{"formula": "InZnScY", "sg": "P42/mmc, no. 131", "xc": "PET-OMat-S (machine-learned potential)", "elastic modulus C44 [GPa]": 55.40, "VRH Poisson's ratio": 0.306, "longitudinal sound velocity v_l (polycrystalline) [km s⁻¹]": 4.211, "aggregate shear-wave velocity V_S [km s⁻¹]": 2.228, "Debye temperature (elastic) [K]": 260.9}
{"formula": "La4Cs4SeS3Te4", "sg": "R3m", "xc": "PET-OMAD-S (machine-learned potential)", "elastic modulus C44 [GPa]": 17.85, "max. Γ phonon freq. (computed cell) [cm-1]": 230.7, "formation energy referenced to the R3m phases of LaCsSeTe and LaCsSTe [meV atom⁻¹]": 0.707, "VRH Poisson's ratio": 0.287, "longitudinal sound velocity v_l (polycrystalline) [km s⁻¹]": 3.129, "aggregate shear-wave velocity V_S [km s⁻¹]": 1.710}
{"formula": "Mo6Ta", "sg": "I4/mmm, no. 139", "xc": "SevenNet-0 (machine-learned potential)", "elastic modulus C44 [GPa]": 22.21, "VRH Poisson's ratio": 0.431, "longitudinal sound velocity v_l (polycrystalline) [km s⁻¹]": 4.656, "aggregate shear-wave velocity V_S [km s⁻¹]": 1.619, "Debye temperature (elastic) [K]": 216.0}
{"formula": "2H-WTe2", "xc": "rVV10", "elastic modulus C44 [GPa]": 17.28, "VRH Poisson's ratio": 0.213}
{"formula": "H3SeBr", "sg": "R3m, no. 160", "xc": "PBEsol+D3", "remark": "doubtful: it relaxed to a cell whose proportions differ from the given one's by over 8%", "elastic modulus C44 [GPa]": 11.78, "VRH Poisson's ratio": 0.314}
{"formula": "Sc2TeSe", "sg": "P63/mmc, no. 194", "xc": "PET-OMat-S (machine-learned potential)", "elastic modulus C44 [GPa]": 58.14, "VRH Poisson's ratio": 0.266, "longitudinal sound velocity v_l (polycrystalline) [km s⁻¹]": 4.785, "aggregate shear-wave velocity V_S [km s⁻¹]": 2.703, "Debye temperature (elastic) [K]": 315.8}
{"formula": "Mo2W2Nb3", "sg": "R-3m, no. 166", "xc": "PET-OMAD-S (machine-learned potential)", "elastic modulus C44 [GPa]": 83.47, "VRH Poisson's ratio": 0.351, "longitudinal sound velocity v_l (polycrystalline) [km s⁻¹]": 5.101, "aggregate shear-wave velocity V_S [km s⁻¹]": 2.442, "Debye temperature (elastic) [K]": 322.7}
{"formula": "In2Pd", "sg": "Fm-3m, no. 225", "xc": "DFT (PBEsol)", "elastic modulus C44 [GPa]": 28.84, "VRH Poisson's ratio": 0.363, "longitudinal sound velocity v_l (polycrystalline) [km s⁻¹]": 3.833, "aggregate shear-wave velocity V_S [km s⁻¹]": 1.776, "Debye temperature (elastic) [K]": 214.5}